Computed values

Calculations on the F_O defect in a-In-Zn-O (In/Zn = 1/2) (on a fourfold-coordinated O site with In neighbors at 2.11, 2.13, 2.26 and 2.32 Å in the defect-free host) with DD-PBE0 (remark: a learned potential made the glass; not checked against measurements; one site in one model; includes a lasting rearrangement of the glass) yield a ΔE for filling V_O with ½F2 (q = 0 → +1, EF = E_CBM, negative if favorable) of -3.82 eV and a ΔE for filling V_O with ½F2 (q = +2 → +1, EF = E_CBM, negative if favorable) of -4.77 eV.
Calculations on the F_O defect in a-In-Ga-O (In/Ga = 1/1) (O site originally coordinated by two Ga at 1.84 and 1.86 Å and one In at 2.08 Å) with HISS (remark: a learned potential made the glass; not checked against measurements; one site in one model) yield a ΔE for filling V_O with ½F2 (q = 0 → +1, EF = E_CBM, negative if favorable) of -4.62 eV and a ΔE for filling V_O with ½F2 (q = +2 → +1, EF = E_CBM, negative if favorable) of -4.30 eV.
Calculations on N_O in amorphous In-Ga-Zn-O (In:Ga:Zn = 10:1:1) (O site, originally CN = 3 with r(O–In) = 2.09, 2.15, 2.18 Å) with r2SCAN (remark: a learned potential made the glass; not checked against measurements, and a related check on crystals missed; one site in one model) yield a ΔE for filling V_O with ½N2 (q = 0 → -1, EF = E_CBM, negative if favorable) of 0.91 eV and a ΔE for filling V_O with ½N2 (q = +2 → -1, EF = E_CBM, negative if favorable) of 1.53 eV.
Calculations on N_O in amorphous In-Ga-Zn-O (In:Ga:Zn = 1:2:1) (averaged over sites) with DD-PBE0 (remark: a learned potential made the glass; not checked against measurements, and a related check on crystals missed; the sites that gave a value needn't be typical) yield a ΔE for filling V_O with ½N2 (q = 0 → -1, EF = E_CBM, negative if favorable) of -0.37 eV and a ΔE for filling V_O with ½N2 (q = +2 → -1, EF = E_CBM, negative if favorable) of -1.58 eV.
With HISS, we obtain for the F_O defect in a-Ga-Zn-O (Ga/Zn = 1/5) (O site originally coordinated by two Ga at 1.80 and 1.82 Å and one Zn at 1.96 Å) (remark: a learned potential made the glass; not checked against measurements; one site in one model; a lower form of another sort isn't counted) a ΔE for filling V_O with ½F2 (q = 0 → +1, EF = E_CBM, negative if favorable) of -3.28 eV and a ΔE for filling V_O with ½F2 (q = +2 → +1, EF = E_CBM, negative if favorable) of -5.78 eV.
With DD-PBE0, we obtain for F_O in amorphous In-Ga-Zn-O (In:Ga:Zn = 1:4:1) (averaged over sites) (remark: a learned potential made the glass; not checked against measurements) a ΔE for filling V_O with ½F2 (q = 0 → +1, EF = E_CBM, negative if favorable) of -3.82 eV and a ΔE for filling V_O with ½F2 (q = +2 → +1, EF = E_CBM, negative if favorable) of -5.37 eV.
Calculations on F on O's site in amorphous InGaZnO4 of low density (5.53 g/cm³) (at an O site originally bonded to Ga at 1.86 Å, Zn at 1.96 Å, In at 2.11 Å) with HISS (remark: a learned potential made the glass; not checked against measurements; one site in one model) yield a ΔE for filling V_O with ½F2 (q = 0 → +1, EF = E_CBM, negative if favorable) of -4.78 eV and a ΔE for filling V_O with ½F2 (q = +2 → +1, EF = E_CBM, negative if favorable) of -5.41 eV.
With HISS, we obtain for the N_O defect in a-Ga-Zn-O (Ga/Zn = 1/1) (O site originally coordinated by two Ga at 1.84 and 1.86 Å and one Zn at 1.94 Å) (remark: a learned potential made the glass; not checked against measurements, and a related check on crystals missed; one site in one model) a ΔE for filling V_O with ½N2 (q = 0 → -1, EF = E_CBM, negative if favorable) of -0.36 eV and a ΔE for filling V_O with ½N2 (q = +2 → -1, EF = E_CBM, negative if favorable) of -2.13 eV.
Calculations on the N_O defect in a-In-Zn-O (In/Zn = 1/3) (site: O, original bond lengths: O–Zn 1.92 and 2.15 Å, O–In 2.17 and 2.43 Å) with r2SCAN (remark: a learned potential made the glass; not checked against measurements, and a related check on crystals missed; one site in one model; includes a lasting rearrangement of the glass) yield a ΔE for filling V_O with ½N2 (q = 0 → -1, EF = E_CBM, negative if favorable) of 0.63 eV and a ΔE for filling V_O with ½N2 (q = +2 → -1, EF = E_CBM, negative if favorable) of 1.16 eV.
With HSE06, we obtain for F on O's site in amorphous In-Ga-Zn oxide (In:Ga:Zn = 1:1:2) (mean over 4 sites with 2 Ga + 1 Zn around the replaced O) (remark: a learned potential made the glass; not checked against measurements) a ΔE for filling V_O with ½F2 (q = 0 → +1, EF = E_CBM, negative if favorable) of -4.17 eV.
With HISS, we obtain for N_O in amorphous In-Ga-Zn-O (In:Ga:Zn = 1:3:2) (O site originally coordinated by two Ga at 1.84 and 1.85 Å and one Zn at 1.99 Å) (remark: a learned potential made the glass; not checked against measurements, and a related check on crystals missed; one site in one model) a ΔE for filling V_O with ½N2 (q = 0 → -1, EF = E_CBM, negative if favorable) of -0.50 eV and a ΔE for filling V_O with ½N2 (q = +2 → -1, EF = E_CBM, negative if favorable) of -2.35 eV.
Calculations on the F_O defect in a-In-Zn-O (In/Zn = 5/1) (at an O site originally bonded to Zn at 2.04 Å, In at 2.27 Å, In at 2.32 Å, In at 2.43 Å, In at 2.53 Å) with HSE06 (relaxed in HSE06) (remark: a learned potential made the glass; not checked against measurements; one site in one model) yield a ΔE for filling V_O with ½F2 (q = +2 → +1, EF = E_CBM, negative if favorable) of -4.14 eV.
Calculations on the N_O defect in a-Ga-Zn-O (Ga/Zn = 1/2) (O site originally coordinated by two Ga at 1.86 and 1.87 Å and one Zn at 2.00 Å) with HSE06 (remark: a learned potential made the glass; not checked against measurements, and a related check on crystals missed; one site in one model) yield a ΔE for filling V_O with ½N2 (q = 0 → -1, EF = E_CBM, negative if favorable) of -0.50 eV and a ΔE for filling V_O with ½N2 (q = +2 → -1, EF = E_CBM, negative if favorable) of -1.21 eV.
With DD-PBE0, we obtain for one N atom replacing one O atom in a-Ga2O3 (O site, originally CN = 3 with r(O–Ga) = 1.86, 1.86, 1.91 Å) (remark: a learned potential made the glass; not checked against measurements, and a related check on crystals missed; one site in one model) a ΔE for filling V_O with ½N2 (q = 0 → -1, EF = E_CBM, negative if favorable) of -1.69 eV and a ΔE for filling V_O with ½N2 (q = +2 → -1, EF = E_CBM, negative if favorable) of -5.57 eV.
With DD-PBE0, we obtain for the F_O defect in a-Ga-Zn-O (Ga/Zn = 5/1) (O site originally coordinated by two Ga at 1.80 and 1.83 Å and one Zn at 2.03 Å) (remark: a learned potential made the glass; not checked against measurements; one site in one model) a ΔE for filling V_O with ½F2 (q = 0 → +1, EF = E_CBM, negative if favorable) of -2.81 eV and a ΔE for filling V_O with ½F2 (q = +2 → +1, EF = E_CBM, negative if favorable) of -5.78 eV.
With DD-PBE0, we obtain for N on O's site in amorphous In-Zn oxide (In:Zn = 2:1) (at an O site originally bonded to In at 2.13 Å, In at 2.17 Å, In at 2.18 Å, In at 2.24 Å) (remark: a learned potential made the glass; not checked against measurements, and a related check on crystals missed; one site in one model) a ΔE for filling V_O with ½N2 (q = +2 → -1, EF = E_CBM, negative if favorable) of 1.92 eV.
With DD-PBE0, we obtain for F_O in amorphous In-Ga-Zn-O (In:Ga:Zn = 3:1:2) (O position, pre-defect bond distances (Å): 1.85 (Ga), 2.02 (Zn), 2.05 (Zn), 2.11 (In)) (remark: a learned potential made the glass; not checked against measurements; one site in one model) a ΔE for filling V_O with ½F2 (q = 0 → +1, EF = E_CBM, negative if favorable) of -3.65 eV and a ΔE for filling V_O with ½F2 (q = +2 → +1, EF = E_CBM, negative if favorable) of -3.71 eV.
Calculations on the N_O defect in a-In-Ga-O (In/Ga = 1/2) (site: O, original bond lengths: O–Ga 1.89 and 2.10 Å, O–In 2.21 and 2.24 Å) with r2SCAN (remark: a learned potential made the glass; not checked against measurements, and a related check on crystals missed; one site in one model) yield a ΔE for filling V_O with ½N2 (q = 0 → -1, EF = E_CBM, negative if favorable) of -0.20 eV and a ΔE for filling V_O with ½N2 (q = +2 → -1, EF = E_CBM, negative if favorable) of 0.64 eV.
With HSE06, we obtain for N_O in amorphous In-Ga-Zn-O (In:Ga:Zn = 2:1:1) (O site originally coordinated by Ga (1.87 Å) and two In (2.10 and 2.25 Å)) (remark: a learned potential made the glass; not checked against measurements, and a related check on crystals missed; one site in one model) a ΔE for filling V_O with ½N2 (q = 0 → -1, EF = E_CBM, negative if favorable) of 0.35 eV and a ΔE for filling V_O with ½N2 (q = +2 → -1, EF = E_CBM, negative if favorable) of 0.62 eV.
Calculations on N on O's site in amorphous In-Ga oxide (In:Ga = 1:5) (at an O site originally bonded to Ga at 1.85 Å, Ga at 1.86 Å, In at 2.18 Å) with DD-PBE0 (remark: a learned potential made the glass; not checked against measurements, and a related check on crystals missed; one site in one model) yield a ΔE for filling V_O with ½N2 (q = 0 → -1, EF = E_CBM, negative if favorable) of -0.22 eV and a ΔE for filling V_O with ½N2 (q = +2 → -1, EF = E_CBM, negative if favorable) of -2.99 eV.
Calculations on the N_O defect in a-In-Zn-O (In/Zn = 1/1) (O site originally coordinated by two Zn at 1.86 and 1.88 Å and one In at 2.07 Å) with HSE06 (remark: a learned potential made the glass; not checked against measurements, and a related check on crystals missed; one site in one model) yield a ΔE for filling V_O with ½N2 (q = 0 → -1, EF = E_CBM, negative if favorable) of 1.04 eV and a ΔE for filling V_O with ½N2 (q = +2 → -1, EF = E_CBM, negative if favorable) of 0.22 eV.
With DD-PBE0, we obtain for the N_O defect in a-In-Ga-O (In/Ga = 2/1) (O site originally coordinated by two Ga at 1.86 and 1.94 Å and one In at 2.26 Å) (remark: a learned potential made the glass; not checked against measurements, and a related check on crystals missed; one site in one model) a ΔE for filling V_O with ½N2 (q = 0 → -1, EF = E_CBM, negative if favorable) of -0.77 eV and a ΔE for filling V_O with ½N2 (q = +2 → -1, EF = E_CBM, negative if favorable) of 0.21 eV.
With HISS, we obtain for N_O in amorphous In-Ga-Zn-O (In:Ga:Zn = 3:2:1) (O site with d(O–Ga) = 1.82 Å, d(O–Zn) = 1.88 Å, d(O–In) = 2.14 Å in the defect-free cell) (remark: a learned potential made the glass; not checked against measurements, and a related check on crystals missed; one site in one model) a ΔE for filling V_O with ½N2 (q = 0 → -1, EF = E_CBM, negative if favorable) of 0.37 eV and a ΔE for filling V_O with ½N2 (q = +2 → -1, EF = E_CBM, negative if favorable) of -0.28 eV.
With HISS, we obtain for Cl_O in amorphous In-Ga-Zn-O (In:Ga:Zn = 5:1:6) (O site originally coordinated by Ga (1.84 Å) and two In (2.06 and 2.16 Å)) (remark: a learned potential made the glass; not checked against measurements; one site in one model) a ΔE for filling V_O with ½Cl2 (q = 0 → +1, EF = E_CBM, negative if favorable) of -0.71 eV and a ΔE for filling V_O with ½Cl2 (q = +2 → +1, EF = E_CBM, negative if favorable) of -2.18 eV.
With HSE06 (relaxed in HSE06), we obtain for the F_O defect in a-In-Ga-O (In/Ga = 3/1) (O site originally coordinated by Ga (1.82 Å) and two In (2.23 and 2.24 Å)) (remark: a learned potential made the glass; not checked against measurements; one site in one model) a ΔE for filling V_O with ½F2 (q = 0 → +1, EF = E_CBM, negative if favorable) of -4.47 eV and a ΔE for filling V_O with ½F2 (q = +2 → +1, EF = E_CBM, negative if favorable) of -4.64 eV.
Calculations on F on O's site in amorphous In-Ga-Zn oxide (In:Ga:Zn = 2:1:3) (at an O site originally bonded to In at 2.15 Å, In at 2.18 Å, In at 2.22 Å, In at 2.28 Å) with HISS (remark: a learned potential made the glass; not checked against measurements; one site in one model) yield a ΔE for filling V_O with ½F2 (q = +2 → +1, EF = E_CBM, negative if favorable) of -4.47 eV.
Calculations on F on O's site in amorphous In-Ga-Zn oxide (In:Ga:Zn = 1:3:6) (at an O site originally bonded to Ga at 1.85 Å, Zn at 1.96 Å, Zn at 2.05 Å, In at 2.63 Å) with r2SCAN (remark: a learned potential made the glass; not checked against measurements; one site in one model) yield a ΔE for filling V_O with ½F2 (q = 0 → +1, EF = E_CBM, negative if favorable) of -4.56 eV and a ΔE for filling V_O with ½F2 (q = +2 → +1, EF = E_CBM, negative if favorable) of -4.14 eV.
Calculations on N_O in amorphous In-Ga-Zn-O (In:Ga:Zn = 3:1:1) (O site, originally CN = 3 with r(O–In) = 2.06, 2.06, 2.17 Å) with r2SCAN (remark: a learned potential made the glass; not checked against measurements, and a related check on crystals missed; one site in one model) yield a ΔE for filling V_O with ½N2 (q = 0 → -1, EF = E_CBM, negative if favorable) of 1.22 eV and a ΔE for filling V_O with ½N2 (q = +2 → -1, EF = E_CBM, negative if favorable) of 0.99 eV.
Calculations on the F_O defect in a-Ga-Zn-O (Ga/Zn = 2/1) (O site, originally CN = 3 with r(O–Ga) = 1.86, 1.92, 2.02 Å) with HSE06 (remark: a learned potential made the glass; not checked against measurements; one site in one model) yield a ΔE for filling V_O with ½F2 (q = 0 → +1, EF = E_CBM, negative if favorable) of -4.37 eV and a ΔE for filling V_O with ½F2 (q = +2 → +1, EF = E_CBM, negative if favorable) of -4.76 eV.